Computed values

HSE06@PBE gives Al<sub>4</sub>Ga<sub>3</sub>PAs<sub>6</sub> in No. 8 (+2% equibiaxial strain in (100)) a calculated E<sub>gap</sub> of 1.5 eV. B3PW91 gives Ge2Si in C2/m a calculated E<sub>gap</sub> of 1.5 eV.